Calculated properties

r²SCAN+rVV10 gives one adsorbed Mo atom on the bare (10-10) surface of AlN (adsorbed without reacting with the surface) (remark: this method missed its lab check) a binding energy relative to the free atom (positive = bound) of 2.19 eV. rev-vdW-DF2 gives a single Ta adatom on a free monolayer of MoS2, with one top S in 16 missing (adsorbed without reacting with the surface) (remark: the same calculation in r2SCAN+rVV10 missed its lab check) a binding energy relative to the free atom (positive = bound) of 6.21 eV. r²SCAN+rVV10 predicts that a Pd monomer on Cu(100) (adsorbed without reacting with the surface) (remark: this method missed its lab check) has a binding energy relative to the free atom (positive = bound) of 3.98 eV. rev-vdW-DF2 predicts that a single Ru adatom on bare bixbyite In2O3(111) (including any reaction with the surface) (remark: the same calculation in r2SCAN+rVV10 missed its lab check; it reacts with the surface, and a lower structure may well be missing) has a binding energy relative to the free atom (positive = bound) of 4.33 eV.